Within r2SCAN+rVV10, the reaction BuSH → SBu* + H* (by S-H scission, opening one of the surface's Si-O bonds; BuSH = butanethiol) on methylated amorphous SiO2 (a model of SiOCH), with 2.8 Si-CH3 and 1.4 OH per nm² (1.45 nm² cell) (remark: one patch of a glass that a learned potential made; the slab may have a lower form) is found to have a d_TS(H–O) of the bond formed in the reaction of 1.23 angstrom, a d_TS(S–Si) of the bond formed in the reaction of 2.34 angstrom, a S–H separation at the saddle point for the bond that breaks of 1.61 angstrom, an O–Si separation at the saddle point for the bond that breaks of 1.84 angstrom and a TS imaginary frequency (lower bound) of 959 cm⁻¹.
The reaction MoO2(acac)* + H2 → MoHO2* + Hacac on β-Si3N4(0001) with 6.0 OH and 6.0 NH per nm², carrying the product of O-H* + MoO2(acac)2 → O-MoO2(acac)* + Hacac (1.50 nm² cell) was studied in r2SCAN+rVV10 (remark: the slab has a lower form), where its d_TS(H–O) of the bond formed in the reaction equals 1.35 angstrom, its d_TS(Mo–H) of the bond formed in the reaction equals 1.93 angstrom, its H-H distance at the transition state, for a bond that the reaction breaks equals 0.91 angstrom, its shorter of the two scissile molybdenum–oxygen bond distances at the transition state equals 2.00 angstrom, its molybdenum–oxygen distance in the transition state for the longer of the two such bonds broken in the reaction equals 3.04 angstrom and its TS imaginary frequency (lower bound) equals 701 cm⁻¹.
Within r2SCAN+rVV10, the reaction O-H* + SiPh(OMe)3 → O-SiPh(OMe)2* + MeOH (SiPh(OMe)3 = trimethoxy(phenyl)silane) on a-HfO₂ (6.7 OH/nm²) (1.19 nm² cell) (remark: one patch of a glass that a learned potential made; the saddle covers only part of the step) is found to have a d_TS(H–O) of the bond formed in the reaction of 1.21 angstrom, a d_TS(Si–O) of the bond formed in the reaction of 1.69 angstrom, an O–H separation at the saddle point for the bond that breaks of 1.21 angstrom, a Si–O separation at the saddle point for the bond that breaks of 1.86 angstrom, a TS imaginary frequency (lower bound) of 403 cm⁻¹ and a zero-point correction to the TS energy referenced to the separated reactants of -0.03 eV.
Within r2SCAN+rVV10, the reaction MoO2Cl* + H2 → MoHOCl(OH)* on TiN(111), with a full layer of O in the places of the next N, and H on one O in three, carrying the product of O-H* + MoO2Cl2 → O-MoO2Cl* + HCl (0.93 nm² cell) (remark: the reference surface relaxed to a lower form; the surface rearranged as it relaxed) is found to have a d_TS(H–O) of the bond formed in the reaction of 1.30 angstrom, a d_TS(Mo–H) of the bond formed in the reaction of 1.89 angstrom, a H-H distance at the transition state, for a bond that the reaction breaks of 0.98 angstrom, a TS imaginary frequency (lower bound) of 1286 cm⁻¹ and a zero-point correction to the TS energy referenced to the separated reactants of 0.09 eV.
The reaction C3H9OSi* + H2 → C3H10OSi + H* at a full inhibitor layer of (dimethylamino)trimethylsilane (bound by SiMe3(NMe2) + H* → SiC3H9* + C2H7N; 2.7 per nm²) on a-Al₂O₃ (7.2 OH/nm²) (1.11 nm² cell) was studied in r2SCAN+rVV10 (remark: one patch of a glass that a learned potential made; the slab has a lower form), where its d_TS(H–O) of the bond formed in the reaction equals 1.13 angstrom, its d_TS(H–Al) of the bond formed in the reaction equals 1.84 angstrom, its H-H distance at the transition state, for a bond that the reaction breaks equals 1.11 angstrom, its O–Al separation at the saddle point for the bond that breaks equals 1.90 angstrom, its TS imaginary frequency (lower bound) equals 593 cm⁻¹ and its zero-point correction to the TS energy referenced to the separated reactants equals 0.11 eV.